Calculated properties

Q: What does optB88-vdW//rev-vdW-DF2 give for the reaction cyclo[CH2CH2CH2CH2CHCH]* → cyclo[CH2CH2CH2CHCHCH]* + H* on Ru(0001) (remark: the same calculation in rev-vdW-DF2 missed its lab check)?
A: The activation barrier from the adsorbed reactant is 0.17 eV and the energy of the transition state relative to the gas-phase reactant is -1.20 eV.

Q: What does r2SCAN give for an O atom (bonded to 1 In, 1 Ga and 1 Zn; 2.74 Å from the defect) at an O vacancy holding two H (charge +2; as one H on metal and a hydroxyl; the missing O was bonded to 1 Ga and 2 Zn; nearest metals Ga at 2.1 Å, Zn at 2.2 Å, Zn at 2.5 Å, Zn at 3.3 Å and Ga at 3.9 Å) in amorphous InGaZnO4 of low density (5.53 g/cm³) (remark: such values missed their lab check; a learned potential made the glass)?
A: The quadrupole coupling C_Q of ¹⁷O is 5.57 MHz and the field-gradient asymmetry η is 0.60.

Q: What does r2SCAN+rVV10 give for B-doped layered hexagonal Al0.67Sc0.33N (4.17% of cation sites, layers held flat) (stress-free, one quasi-random Al30Sc16B2N48 cell)?
A: The effective coordination number of Al is 4.3, the mean bond length of Al is 1.959 Å, the effective coordination number of Sc is 4.7, the mean bond length of Sc is 2.106 Å, the effective coordination number of B is 2.5 and the mean bond length of B is 1.486 Å.

Task: estimate the r2SCAN-D4//ωB97X-D3(BJ) result for gaseous ScCl3(NHMe2) (name: trichloro(dimethylamine)scandium) (remark: not checked against measurements).
Answer: vertical ionization energy 10.08 eV, adiabatic ionization energy (the cation is in loosely held pieces) 9.21 eV, adiabatic electron affinity 0.54 eV and anion vertical detachment energy 1.31 eV

Task: estimate the r2SCAN+rVV10 result for pyridine adsorbed on bare Cu(100) (coverage 0.99 per nm², intact) (remark: this method missed its lab check).
Answer: adsorption energy (negative if bound) -1.21 eV

Task: estimate the r2SCAN+rVV10 result for one W atom on free-standing pristine graphene, at 4% biaxial tension (at the transition state for passing through).
Answer: distance from the sheet's mid-plane 0.38 Å, Bader charge of W 1.66 e, Hirshfeld moment of W 0.66 μB, net spin moment 0 μB, shortest W-C distance 1.94 Å and deformation energy of the sheet 11.71 eV

Task: estimate the DD-r2SCAN result for a Cu_i center in monoclinic hafnia (in its lowest form at each charge) (remark: not checked against measurements).
Answer: lowest principal value of the elastic dipole (positive if it expands the crystal) (charge -1, Fermi level at the valence band top) 7.5 eV, middle principal value of the elastic dipole (positive if it expands the crystal) (charge -1, Fermi level at the valence band top) 12.8 eV and highest principal value of the elastic dipole (positive if it expands the crystal) (charge -1, Fermi level at the valence band top) 21.2 eV

Q: What does RPBE//rev-vdW-DF2 give for Rh(C2H4)2(acac)(a) → Rh(C2H4)2(a) + acac(a) on rhodium(111) (acac: acetylacetonate) (remark: this method puts whole depositions too far uphill)?
A: The reaction energy (each species adsorbed separately) is -0.17 eV.

Task: estimate the binary-encounter-Bethe (BEB) theory on Hartree-Fock orbitals with an ωB97M-V threshold result for gaseous Zn(OAc) (name: (acetato)zinc) (remark: not checked against measurements).
Answer: total electron-impact ionization cross section at 10 eV 0.258 Å², total electron-impact ionization cross section at 12 eV 0.523 Å², total electron-impact ionization cross section at 15 eV 1.19 Å², total electron-impact ionization cross section at 20 eV 2.84 Å², total electron-impact ionization cross section at 30 eV 5.71 Å² and total electron-impact ionization cross section at 50 eV 8.47 Å²

Task: estimate the harmonic transition-state theory on rev-vdW-DF2 result for the reaction Ti(N(CH3)2)2(NH2)Cl2* → Ti(N(CH3)2)2(HCl)(NH)Cl* on N/Ti-terminated TiN(100) (remark: this method missed its lab check on barriers; only an estimate, as no saddle converged).
Answer: log10 of the forward rate constant in s⁻¹ (200 °C) -0.5, log10 of the forward rate constant in s⁻¹ (300 °C) 2.1, log10 of the forward rate constant in s⁻¹ (400 °C) 3.9 and log10 of the backward rate constant in s⁻¹ (300 °C) 12.4

Task: estimate the scalar-relativistic PBE0 result for the isolated neutral Si–Ir diatomic system (lowest electronic state found, head-on collision, by centre-of-mass energy) (remark: not checked against measurements; lacks spin-orbit coupling, which matters here).
Answer: distance of closest approach (at 1 eV) 1.616 Å, distance of closest approach (at 3 eV) 1.564 Å, distance of closest approach (at 10 eV) 1.444 Å, distance of closest approach (at 30 eV) 1.268 Å, distance of closest approach (at 100 eV) 1.032 Å and distance of closest approach (at 300 eV) 0.803 Å

Q: What does r2SCAN+rVV10 give for AlMe3 adsorbed on Si(100)-(2×1), with one NH2 and one H on each dimer, and every NH2 on the same side of the row (coverage 0.85 per nm², intact) (remark: not checked against measurements)?
A: The adsorption energy (against half a free Al2Me6 molecule) is -0.80 eV.